Calculated properties

NbWMo3 (Cmcm) | HSE06 | DOS near EF (about ±0.4 eV): 0.350 states/eV per atom | polycrystalline shear modulus in the Voigt-Reuss-Hill approximation: 135.9 GPa | aggregate Young's modulus Y (VRH): 350.5 GPa | highest phonon frequency at q = 0 for the cell used in the calculation: 276.7 cm⁻¹ | ν (Hill average): 0.289 | speed of sound (longitudinal, polycrystalline): 6.233 km/s
Nb2VAu9 (P-3m1) | HSE06 | DOS near EF (about ±0.4 eV): 0.474 states/eV per atom | spin polarisation near the Fermi level: 6.48 % | maximum local spin moment: 2.768 Bohr magnetons
HfZr3Ta4N4 (No. 107) | OFR2 | DOS near EF (about ±0.4 eV): 0.442 states/eV per atom
Ti3Nb3C4N2 (P4mm) | r2SCAN+SOC | DOS near EF (about ±0.4 eV): 0.364 states/eV per atom
In7SnPb (No. 149) | PBEsol | DOS near EF (about ±0.4 eV): 0.449 states/eV per atom | highest phonon frequency at q = 0 for the cell used in the calculation: 105.1 cm⁻¹ | energy of mixing ΔE_mix (reference states: In7Sn2 and In7Pb2, both in space group P-31m): 1.154 meV per atom
TiNb3Cu2Al6 (R3m) | r2SCAN+D3(BJ)-ATM | DOS near EF (about ±0.4 eV): 0.450 states/eV per atom | energy of mixing ΔE_mix (reference states: Nb2CuAl3 and Ti2CuAl3, both in space group R-3m): 8.063 meV per atom
Rh3Al (No. 127), same cell size and shape as Pd3Al | r2SCAN | DOS near EF (about ±0.4 eV): 0.917 states/eV per atom
WC-type HfS (P-6m2) | mBEEF | DOS near EF (about ±0.4 eV): 0.100 states/eV per atom
Y3Zn2CdIn6 (No. 12) | r2SCAN+D3(BJ)-ATM | DOS near EF (about ±0.4 eV): 0.326 states/eV per atom
HfZr2Ag (Cmmm) | optB86b-vdW | DOS near EF (about ±0.4 eV): 0.870 states/eV per atom
Nb4Rh4SbP3 (No. 215) | PBEsol (remark: doubtful: two programs disagree under PBEsol) | DOS near EF (about ±0.4 eV): 0.867 states/eV per atom
Ba2Cd2Cu4ZnHg (No. 21) | BEEF-vdW | DOS near EF (about ±0.4 eV): 0.527 states/eV per atom | energy of mixing ΔE_mix (reference states: BaCdCu2Zn and BaCdCu2Hg, both in space group I-4m2): -1.792 meV per atom